Calculated properties

[r2SCAN+rVV10] rhombohedral Zr4InSe8 (#166): L* (CIELAB colour) = 70, CIE a* = -12, b* value = 11, C* (CIELAB color) = 16
[r²SCAN] Ni4PdPt3 (P4/mmm): L* (CIELAB colour) = 85, CIE a* = 2, b* value = 6, C* (CIELAB color) = 6
[r²SCAN] tetragonal SnRuMg (#129): L* (CIELAB colour) = 75, CIE a* = 2, b* value = 8, C* (CIELAB color) = 8
[r²SCAN] tetragonal InIrBaGe (#129): L* (CIELAB colour) = 76, CIE a* = -1, b* value = 15, C* (CIELAB color) = 15
[r²SCAN] cubic GaZnCu2 (#225): L* (CIELAB colour) = 84, CIE a* = -1, b* value = -2, C* (CIELAB color) = 2
[r²SCAN] Mg2HfZn9 (R-3m): L* (CIELAB colour) = 82, CIE a* = -2, b* value = -2, C* (CIELAB color) = 2
[r²SCAN] La2RuAuC (P4/mmm): L* (CIELAB colour) = 80, CIE a* = -1, b* value = 10, C* (CIELAB color) = 10
[r²SCAN] tetragonal Hf4GeP (#124): L* (CIELAB colour) = 76, CIE a* = 1, b* value = 5, C* (CIELAB color) = 5
[r²SCAN] BaZn2F7 (Cmmm): L* (CIELAB colour) = 20, CIE a* = 13, b* value = 2, C* (CIELAB color) = 14
[r²SCAN] monoclinic Ir4Ru2Ni3 (#12): L* (CIELAB colour) = 90, CIE a* = 0.00, b* value = 1, C* (CIELAB color) = 1
[r²SCAN] tetragonal PtPd3La2As4 (#115): L* (CIELAB colour) = 73, CIE a* = -2, b* value = 0.00, C* (CIELAB color) = 2
[r²SCAN] rhombohedral InCoLa3 (#167): L* (CIELAB colour) = 78, CIE a* = -3, b* value = 2, C* (CIELAB color) = 4
[r²SCAN] tetragonal La2BC2 (#139): L* (CIELAB colour) = 50, CIE a* = 6, b* value = -7, C* (CIELAB color) = 9
[r²SCAN] Fe2PtGa (P4/mmm): L* (CIELAB colour) = 80, CIE a* = 0.00, b* value = 6, C* (CIELAB color) = 6
[r²SCAN] KEuPd4 (F-43m): L* (CIELAB colour) = 77, CIE a* = -2, b* value = 0.00, C* (CIELAB color) = 2
[r²SCAN] tetragonal NiFeP (#129): L* (CIELAB colour) = 77, CIE a* = 2, b* value = 3, C* (CIELAB color) = 3